Crystal & Space group & Theory & Result & measured \\
\hline
SnSi15F64 & P-43m & rev-vdW-DF2 & density 2.26 g/cm³; energy above competing phases 13 meV/atom & - \\
Bi2Ir2O7 pyrochlore & - & DFT (r2SCAN) & density 11.01 g/cm³; energy above competing phases -9 meV/atom; cohesive energy 4.63 eV/atom; states at Fermi level 0.37 per eV per atom & - \\
FeNb4Se8 & P63/mmc & r2SCAN+rVV10 & density 6.64 g/cm³; energy above competing phases -11 meV/atom; cohesive energy 5.09 eV/atom; states at Fermi level 0.35 per eV per atom & - \\
Th4C2O & R-3m & DFT (r2SCAN) & density 11.03 g/cm³; energy above competing phases 23 meV/atom; cohesive energy 7.11 eV/atom; states at Fermi level 0.62 per eV per atom & - \\
SrHgIn3 & I4mm & r2SCAN+rVV10 & density 7.69 g/cm³; energy above competing phases -18 meV/atom; cohesive energy 2.56 eV/atom; states at Fermi level 0.22 per eV per atom & - \\
Cs3Tb2Br9 & R-3c & r2SCAN+rVV10 & density 4.71 g/cm³; energy above competing phases -10 meV/atom & - \\
LaCoGe & P4/nmm & DFT (r2SCAN) & density 7.09 g/cm³; energy above competing phases 35 meV/atom; cohesive energy 4.78 eV/atom; states at Fermi level 0.35 per eV per atom & - \\
LuAlO3 perovskite & - & DFT (r2SCAN) & density 8.34 g/cm³; energy above competing phases 9 meV/atom; cohesive energy 6.87 eV/atom & density = 8.34 g/cm³ (perovskite, single crystal) \\
Ta4MoS10 & Cmcm & r2SCAN+rVV10 & density 6.59 g/cm³; energy above competing phases -2 meV/atom; cohesive energy 5.84 eV/atom; states at Fermi level 0.22 per eV per atom & - \\
La3Ta2N6 & I4/mmm & DFT (r2SCAN) & density 8.57 g/cm³; energy above competing phases -150 meV/atom; cohesive energy 6.77 eV/atom; states at Fermi level 0.16 per eV per atom & - \\
Sr3B6O11F2 & P21 & DFT (r2SCAN) & density 3.71 g/cm³; energy above competing phases -5 meV/atom; cohesive energy 6.49 eV/atom & - \\
BN & Fmm2 & r2SCAN+rVV10 & density 2.31 g/cm³; energy above competing phases -1246 meV/atom; cohesive energy 6.93 eV/atom & BN (cubic, F-43m): density = 3.5 g/cm³ (298 K); BN (zincblende, F-43m): cohesive energy = 6.7 eV per atom \\